Relaxed structures from a DFT study of Ga on Al's site at the Sb core of the 30° Shockley partial in AlSb (F-43m)

They can include metastable forms and reference structures, such as a clean host or a free molecule. Learned potentials proposed many of the starting structures, and made any amorphous part.

The defect in the dipole's cell (Al287GaSb288), relaxed in r2SCAN:
576
Lattice="23.3494 -21.4254 1.0394 22.1577 21.4254 -0.9375 0 0 17.4789" pbc="T T T"
Sb 13.616 10.246 -0.407
Al 16.159 11.128 -0.27
Al 31.299 11.136 -0.337
Sb 18.736 6.682 -0.219
Sb 26.315 6.666 -0.186
Al 21.266 7.561 -0.184
Al 28.831 7.551 -0.245
Sb 21.236 10.235 -0.198
Sb 28.796 10.223 -0.249
Al 23.761 11.121 -0.192
Sb 16.189 13.81 -0.241
Sb 23.761 13.796 -0.153
Al 18.728 14.696 -0.164
Al 26.279 14.686 -0.186
Al 26.391 3.993 -0.126
Sb 18.797 17.372 -0.071
Sb 26.306 17.362 -0.103
Al 24.006 0.431 0.033
Al 16.576 0.454 0.039
Al 21.336 18.28 -0.044
Sb 14.12 -0.492 0.128
Al 29.276 -3.12 0.246
Al 14.148 -3.173 0.294
Sb 34.471 -3.911 0.409
Al 11.69 -6.869 0.493
Al 34.45 -6.615 0.517
Sb 11.717 -4.239 0.502
Sb 9.141 -7.634 0.636
Al 6.651 -3.151 0.765
Al 37.032 -3.067 0.903
Sb 6.709 -0.457 0.921
Al 4.259 0.486 1.033
Sb 44.907 -0.464 1.159
Al 42.407 0.445 1.225
Sb 4.614 3.142 1.312
Sb 37.2 -0.407 1.359
Al 7.183 4.003 1.385
Sb 7.245 6.685 1.486
Al 37.585 4.077 1.608
Sb 37.625 6.739 1.648
Al 9.795 7.545 1.694
Sb 12.446 3.069 1.819
Sb 35.078 3.256 1.802
Al 32.592 7.616 1.797
Sb 32.573 10.276 1.824
Al 12.349 11.17 1.754
Al 14.974 4.003 1.945
Sb 14.916 6.68 1.861
Sb 30.1 6.676 1.931
Sb 17.436 10.244 1.928
Al 27.537 11.111 1.945
Sb 10.444 -0.673 1.995
Al 30.165 3.999 1.996
Sb 22.532 6.669 2.009
Al 17.453 7.567 1.952
Al 25.053 7.553 1.999
Sb 25.018 10.227 1.988
Al 19.97 11.127 1.985
Sb 19.984 13.804 2.024
Sb 27.527 13.782 1.98
Al 22.512 14.696 2.042
Sb 32.747 -0.455 2.112
Sb 20.082 3.112 2.061
Sb 27.659 3.104 2.062
Al 22.605 3.996 2.074
Sb 22.566 17.372 2.135
Al 25.09 18.279 2.11
Sb 25.308 -0.461 2.212
Al 12.828 0.443 2.249
Al 20.243 0.444 2.236
Al 27.819 0.432 2.173
Sb 17.735 -0.452 2.285
Sb 20.407 -18.3 2.388
Al 22.926 -17.393 2.351
Sb 22.997 -14.717 2.434
Al 25.525 -13.825 2.445
Al 22.996 -6.69 2.442
Sb 22.935 -4.017 2.369
Al 17.883 -3.125 2.397
Al 25.457 -3.131 2.374
Al 17.978 -13.808 2.499
Sb 17.983 -11.137 2.526
Sb 25.552 -11.148 2.476
Al 20.499 -10.251 2.477
Al 28.085 -10.263 2.523
Sb 20.476 -7.577 2.459
Sb 28.078 -7.585 2.494
Al 15.426 -6.709 2.544
Sb 15.383 -4.034 2.494
Sb 30.571 -4.013 2.473
Al 33.097 -3.079 2.525
Al 30.611 -6.69 2.574
Al 10.405 -3.287 2.616
Al 35.062 0.717 2.611
Sb 33.172 -11.183 2.682
Al 12.941 -10.291 2.668
Sb 12.927 -7.628 2.704
Sb 35.722 -7.558 2.733
Al 7.879 -6.759 2.835
Sb 7.891 -4.095 2.899
Al 38.271 -6.702 2.973
Al 8.171 0.456 2.995
Sb 38.331 -4.024 3.062
Al 40.893 -3.145 3.162
Sb 3.092 -0.464 3.228
Al 0.598 0.455 3.292
Sb 41.158 -0.476 3.391
Al 38.661 0.397 3.495
Sb 8.508 3.081 3.557
Sb 38.809 3.099 3.743
Al 11.085 3.909 3.936
Sb 11.081 6.613 3.909
Al 36.372 7.608 3.854
Al 33.874 4.176 3.997
Sb 33.834 6.815 3.989
Al 13.615 7.552 4.022
Sb 13.618 10.247 3.964
Al 31.314 11.135 4.03
Al 28.839 7.564 4.12
Sb 28.803 10.236 4.119
Al 16.157 11.135 4.102
Sb 16.179 13.819 4.133
Sb 16.261 3.111 4.171
Sb 31.432 3.104 4.168
Al 18.797 3.999 4.227
Al 26.393 3.995 4.24
Sb 18.73 6.674 4.152
Sb 26.325 6.669 4.181
Al 21.261 7.558 4.187
Sb 21.236 10.234 4.171
Al 23.762 11.123 4.177
Sb 23.772 13.8 4.215
Al 18.72 14.697 4.212
Al 26.294 14.693 4.182
Al 31.527 0.408 4.322
Sb 23.881 3.106 4.267
Sb 18.778 17.374 4.311
Sb 26.348 17.374 4.264
Al 21.314 18.279 4.332
Sb 21.542 -0.456 4.409
Sb 29.026 -0.463 4.404
Al 16.414 0.447 4.439
Al 24.046 0.436 4.388
Sb 24.171 -18.292 4.531
Al 26.707 -17.388 4.546
Al 21.666 -3.127 4.545
Al 19.152 -17.402 4.59
Sb 26.786 -14.712 4.634
Al 21.737 -13.825 4.627
Sb 24.264 -7.582 4.636
Al 19.215 -6.693 4.646
Sb 19.156 -4.021 4.578
Sb 26.736 -4.026 4.582
Al 29.262 -3.125 4.623
Sb 13.886 -0.473 4.559
Sb 19.219 -14.722 4.666
Al 29.326 -13.828 4.701
Sb 21.755 -11.147 4.659
Sb 29.365 -11.145 4.721
Al 16.725 -10.257 4.723
Al 24.28 -10.258 4.657
Sb 16.703 -7.588 4.713
Al 26.793 -6.7 4.664
Al 14.104 -3.143 4.669
Sb 14.22 -11.162 4.82
Al 31.906 -10.254 4.842
Sb 31.923 -7.559 4.783
Sb 34.49 -3.909 4.773
Al 11.632 -6.7 4.872
Al 34.457 -6.614 4.882
Sb 11.597 -4.002 4.887
Sb 9.135 -7.621 5.005
Al 6.715 -3.159 5.131
Sb 6.983 -0.476 5.236
Al 35.122 0.716 5.226
Al 37.073 -3.101 5.251
Al 4.454 0.452 5.369
Sb 44.829 -0.464 5.553
Al 42.33 0.447 5.631
Sb 37.437 -0.475 5.707
Sb 4.645 3.125 5.673
Al 7.202 4 5.738
Sb 7.255 6.683 5.845
Al 37.612 4.079 5.948
Sb 37.634 6.741 6.017
Sb 35.122 3.232 6.125
Al 9.802 7.547 6.057
Al 12.35 11.173 6.123
Sb 12.405 3.045 6.212
Sb 14.904 6.662 6.235
Al 32.585 7.626 6.2
Sb 32.571 10.284 6.208
Al 14.952 3.979 6.324
Al 30.154 4.005 6.334
Sb 30.094 6.681 6.3
Al 17.445 7.556 6.322
Sb 17.432 10.236 6.295
Al 27.536 11.106 6.316
Sb 20.088 3.113 6.428
Sb 27.65 3.105 6.432
Al 22.61 3.997 6.442
Sb 22.535 6.669 6.377
Al 25.056 7.552 6.365
Sb 25.018 10.225 6.357
Al 19.968 11.122 6.353
Sb 19.988 13.799 6.389
Sb 27.521 13.777 6.356
Al 22.515 14.694 6.407
Sb 32.967 -0.395 6.465
Sb 22.575 17.371 6.493
Al 25.098 18.283 6.465
Sb 17.767 -0.458 6.587
Sb 25.276 -0.465 6.604
Al 20.267 0.444 6.569
Al 27.776 0.432 6.575
Al 22.914 -17.392 6.725
Sb 22.93 -4.019 6.745
Al 25.451 -3.134 6.748
Sb 20.391 -18.298 6.762
Sb 22.992 -14.715 6.806
Al 25.519 -13.817 6.817
Sb 25.553 -11.14 6.845
Sb 20.474 -7.577 6.836
Al 22.994 -6.692 6.816
Sb 15.386 -4.041 6.835
Sb 30.596 -3.991 6.837
Al 17.886 -3.13 6.752
Al 12.672 0.427 6.8
Al 17.984 -13.805 6.866
Sb 17.984 -11.135 6.901
Al 28.087 -10.255 6.895
Al 20.5 -10.25 6.85
Sb 28.088 -7.575 6.863
Al 15.432 -6.714 6.899
Al 30.624 -6.674 6.942
Al 33.128 -3.044 6.882
Al 12.941 -10.295 7.004
Sb 12.93 -7.634 6.999
Sb 33.173 -11.182 7.05
Sb 35.718 -7.555 7.106
Al 7.874 -6.77 7.214
Al 10.38 -3.283 7.19
Sb 7.87 -4.109 7.307
Al 38.265 -6.698 7.354
Sb 38.312 -4.016 7.46
Al 40.873 -3.135 7.545
Sb 3.133 -0.457 7.523
Al 0.634 0.456 7.609
Al 8.011 0.481 7.555
Sb 10.379 -0.666 7.805
Sb 41.065 -0.459 7.813
Sb 8.47 3.111 7.947
Al 38.559 0.472 7.955
Sb 38.792 3.147 8.128
Al 36.368 7.613 8.22
Al 11.062 3.925 8.319
Al 33.874 4.054 8.34
Sb 11.071 6.624 8.283
Sb 33.859 6.726 8.347
Sb 13.617 10.249 8.332
Al 13.61 7.555 8.392
Al 31.299 11.136 8.403
Sb 16.283 3.112 8.537
Sb 31.397 3.131 8.526
Sb 18.736 6.682 8.521
Al 28.831 7.551 8.494
Sb 21.236 10.236 8.542
Sb 28.796 10.223 8.491
Al 16.16 11.13 8.47
Al 23.761 11.121 8.547
Sb 16.189 13.811 8.498
Al 31.613 0.469 8.608
Sb 23.877 3.103 8.64
Al 18.807 4.01 8.593
Al 26.391 3.993 8.614
Sb 26.315 6.666 8.553
Al 21.266 7.561 8.556
Sb 23.761 13.796 8.586
Al 18.729 14.696 8.576
Al 26.279 14.686 8.553
Sb 26.305 17.361 8.637
Sb 29.104 -0.453 8.738
Sb 18.798 17.373 8.669
Al 21.336 18.28 8.696
Sb 21.495 -0.455 8.791
Al 24.007 0.431 8.772
Al 16.581 0.456 8.78
Sb 24.181 -18.292 8.89
Al 26.718 -17.39 8.901
Sb 26.747 -4.018 8.949
Al 21.652 -3.126 8.916
Sb 14.126 -0.49 8.871
Al 19.151 -17.396 8.968
Sb 19.218 -14.717 9.039
Sb 26.79 -14.714 8.993
Al 21.737 -13.823 9
Sb 21.76 -11.146 9.03
Al 24.284 -10.255 9.028
Sb 24.271 -7.579 9.005
Al 19.201 -6.691 9.018
Al 26.8 -6.693 9.032
Sb 19.138 -4.016 8.951
Al 14.148 -3.172 9.034
Al 29.276 -3.12 8.985
Al 29.332 -13.837 9.065
Sb 29.366 -11.152 9.089
Al 16.713 -10.257 9.094
Sb 16.686 -7.584 9.087
Sb 34.471 -3.911 9.148
Sb 14.197 -11.141 9.191
Al 31.905 -10.257 9.21
Sb 31.918 -7.562 9.154
Al 11.691 -6.872 9.234
Sb 11.719 -4.241 9.243
Al 34.45 -6.614 9.256
Sb 9.141 -7.633 9.376
Al 6.65 -3.153 9.507
Al 37.032 -3.067 9.642
Sb 6.705 -0.46 9.671
Al 4.256 0.484 9.778
Sb 44.908 -0.464 9.899
Al 42.408 0.445 9.964
Sb 37.201 -0.407 10.098
Sb 4.615 3.141 10.053
Al 7.183 4.009 10.127
Sb 7.244 6.689 10.228
Al 37.585 4.077 10.348
Sb 37.626 6.739 10.388
Al 9.795 7.547 10.434
Sb 35.078 3.256 10.541
Al 32.592 7.616 10.536
Al 12.35 11.171 10.493
Sb 12.447 3.072 10.559
Sb 14.917 6.681 10.6
Sb 32.573 10.277 10.563
Sb 10.446 -0.672 10.734
Al 14.975 4.004 10.684
Al 30.165 3.999 10.736
Sb 22.532 6.669 10.749
Sb 30.1 6.676 10.67
Al 17.454 7.567 10.692
Al 25.054 7.554 10.739
Sb 17.436 10.244 10.668
Sb 25.019 10.227 10.728
Al 19.97 11.128 10.724
Al 27.537 11.111 10.684
Sb 27.527 13.783 10.72
Sb 20.082 3.112 10.801
Sb 27.659 3.104 10.801
Al 22.605 3.996 10.813
Sb 19.984 13.805 10.764
Al 22.512 14.696 10.782
Sb 32.747 -0.455 10.851
Al 27.819 0.432 10.913
Sb 22.566 17.372 10.875
Al 25.09 18.279 10.85
Sb 17.737 -0.452 11.026
Sb 25.308 -0.461 10.952
Al 12.829 0.445 10.988
Al 20.244 0.444 10.977
Sb 20.407 -18.3 11.127
Al 22.926 -17.393 11.09
Sb 22.935 -4.017 11.108
Al 17.884 -3.125 11.137
Al 25.457 -3.132 11.113
Sb 22.997 -14.717 11.174
Al 17.978 -13.808 11.238
Al 25.525 -13.825 11.184
Sb 25.552 -11.148 11.215
Al 20.499 -10.251 11.217
Sb 20.476 -7.578 11.199
Sb 28.078 -7.585 11.233
Al 22.996 -6.69 11.181
Sb 15.383 -4.034 11.234
Sb 30.571 -4.013 11.212
Sb 17.983 -11.137 11.266
Al 28.084 -10.262 11.263
Al 15.426 -6.709 11.284
Al 30.611 -6.69 11.314
Al 33.097 -3.079 11.264
Al 35.062 0.717 11.35
Sb 33.171 -11.181 11.422
Al 12.941 -10.292 11.408
Sb 12.927 -7.628 11.444
Al 10.407 -3.286 11.355
Sb 35.722 -7.557 11.473
Al 7.879 -6.758 11.575
Sb 7.892 -4.093 11.641
Al 38.272 -6.702 11.712
Al 8.174 0.456 11.742
Sb 38.331 -4.023 11.802
Al 40.893 -3.145 11.901
Sb 3.09 -0.463 11.971
Al 0.596 0.455 12.034
Sb 41.158 -0.476 12.13
Al 38.661 0.398 12.234
Sb 8.509 3.082 12.295
Sb 38.809 3.099 12.482
Sb 11.081 6.615 12.649
Al 36.372 7.607 12.593
Al 11.084 3.911 12.675
Al 33.874 4.176 12.737
Sb 33.834 6.815 12.728
Sb 13.618 10.248 12.703
Al 13.615 7.553 12.761
Al 16.158 11.135 12.841
Al 31.314 11.136 12.769
Sb 16.262 3.111 12.91
Sb 31.432 3.104 12.908
Sb 18.73 6.674 12.892
Sb 26.325 6.669 12.92
Al 21.261 7.558 12.927
Al 28.839 7.564 12.86
Sb 21.237 10.234 12.911
Sb 28.803 10.236 12.859
Al 23.763 11.123 12.917
Sb 16.179 13.819 12.872
Al 26.294 14.695 12.922
Sb 23.881 3.106 13.007
Al 18.798 3.999 12.967
Al 26.393 3.995 12.98
Sb 23.773 13.801 12.954
Al 18.72 14.697 12.951
Sb 26.35 17.375 13.003
Sb 21.542 -0.456 13.149
Sb 29.026 -0.463 13.143
Al 24.047 0.435 13.128
Al 31.527 0.408 13.061
Sb 18.778 17.374 13.051
Al 21.314 18.279 13.072
Al 16.414 0.447 13.178
Sb 24.17 -18.292 13.27
Al 19.151 -17.402 13.329
Al 26.706 -17.387 13.284
Sb 19.156 -4.021 13.318
Sb 26.736 -4.026 13.321
Al 21.667 -3.127 13.284
Sb 13.884 -0.472 13.299
Sb 19.219 -14.722 13.406
Sb 26.786 -14.711 13.373
Al 21.736 -13.825 13.367
Al 29.326 -13.826 13.442
Sb 21.756 -11.147 13.399
Al 24.28 -10.258 13.396
Sb 24.264 -7.582 13.375
Al 19.215 -6.694 13.386
Al 26.793 -6.7 13.404
Al 14.104 -3.142 13.408
Al 29.262 -3.125 13.363
Sb 29.365 -11.144 13.461
Al 16.726 -10.258 13.463
Sb 16.704 -7.588 13.452
Sb 31.923 -7.559 13.523
Sb 34.49 -3.909 13.513
Sb 14.22 -11.162 13.56
Al 31.906 -10.254 13.582
Al 11.631 -6.698 13.612
Al 34.457 -6.614 13.622
Sb 11.596 -4 13.628
Sb 9.136 -7.621 13.744
Al 6.717 -3.154 13.874
Al 37.073 -3.1 13.991
Sb 6.982 -0.468 13.985
Al 35.122 0.716 13.965
Al 4.452 0.456 14.111
Sb 44.827 -0.464 14.294
Sb 37.437 -0.475 14.447
Al 42.329 0.447 14.371
Sb 4.643 3.128 14.411
Al 7.199 4 14.474
Sb 7.255 6.682 14.585
Al 37.612 4.079 14.687
Sb 37.634 6.741 14.757
Al 9.801 7.546 14.797
Sb 12.405 3.047 14.95
Sb 35.122 3.232 14.865
Al 32.585 7.626 14.94
Sb 32.571 10.284 14.947
Al 12.349 11.173 14.862
Sb 14.904 6.662 14.974
Sb 30.094 6.681 15.04
Sb 17.432 10.236 15.034
Al 14.952 3.979 15.063
Al 30.154 4.005 15.073
Sb 22.535 6.669 15.117
Al 17.444 7.557 15.062
Al 25.056 7.552 15.105
Sb 25.018 10.225 15.097
Al 19.968 11.122 15.093
Al 27.536 11.107 15.055
Sb 19.988 13.799 15.129
Sb 27.522 13.777 15.096
Al 22.515 14.694 15.146
Sb 32.967 -0.395 15.204
Sb 20.089 3.113 15.167
Sb 27.65 3.105 15.171
Al 22.61 3.997 15.182
Sb 22.575 17.371 15.232
Al 25.098 18.284 15.204
Sb 17.766 -0.458 15.326
Sb 25.277 -0.465 15.343
Al 20.266 0.444 15.309
Al 27.776 0.432 15.314
Sb 20.39 -18.298 15.502
Al 22.913 -17.391 15.464
Sb 22.992 -14.715 15.545
Sb 22.931 -4.019 15.485
Al 17.886 -3.13 15.491
Al 25.451 -3.134 15.487
Al 12.664 0.429 15.539
Al 17.984 -13.805 15.605
Al 25.519 -13.816 15.556
Sb 17.984 -11.135 15.64
Sb 25.553 -11.14 15.584
Al 20.5 -10.25 15.59
Al 28.087 -10.254 15.635
Sb 20.474 -7.577 15.575
Sb 28.088 -7.574 15.602
Al 15.432 -6.714 15.638
Al 22.994 -6.692 15.555
Sb 15.386 -4.041 15.574
Sb 30.596 -3.991 15.577
Al 33.128 -3.044 15.621
Al 12.941 -10.295 15.743
Sb 12.93 -7.633 15.739
Al 30.624 -6.674 15.681
Sb 33.173 -11.182 15.79
Sb 35.718 -7.555 15.846
Al 10.379 -3.275 15.93
Al 7.874 -6.769 15.954
Sb 7.871 -4.108 16.047
Al 38.265 -6.698 16.094
Sb 38.312 -4.017 16.2
Al 40.872 -3.135 16.285
Sb 3.131 -0.456 16.261
Al 0.633 0.457 16.348
Ga 8.006 0.481 16.291
Sb 10.366 -0.658 16.551
Sb 41.064 -0.459 16.553
Al 38.558 0.472 16.695
Sb 8.461 3.102 16.678
Sb 38.792 3.147 16.867
Sb 11.068 6.618 17.022
Al 36.368 7.614 16.96
Al 11.057 3.916 17.058
Al 33.874 4.054 17.08
Sb 33.859 6.726 17.086
Al 13.608 7.551 17.131
Al 31.613 0.469 17.347
Sb 16.282 3.111 17.276
Sb 31.397 3.131 17.266
Al 18.807 4.01 17.332
Sb 23.877 3.103 17.38
Sb 21.495 -0.455 17.531
Sb 29.104 -0.453 17.477
Sb 24.181 -18.292 17.63
Al 26.717 -17.388 17.64
Al 19.151 -17.396 17.708
Sb 26.79 -14.712 17.733
Al 21.737 -13.823 17.739
Sb 24.271 -7.579 17.745
Sb 19.138 -4.016 17.69
Sb 26.747 -4.017 17.688
Al 21.652 -3.126 17.655
Sb 19.218 -14.717 17.779
Al 29.332 -13.837 17.804
Sb 29.366 -11.152 17.829
Sb 21.76 -11.146 17.769
Al 16.713 -10.257 17.833
Al 24.283 -10.255 17.768
Sb 16.686 -7.584 17.826
Al 19.201 -6.691 17.757
Al 26.8 -6.693 17.772
Sb 14.197 -11.141 17.93
Al 31.905 -10.258 17.95
Sb 31.918 -7.562 17.894
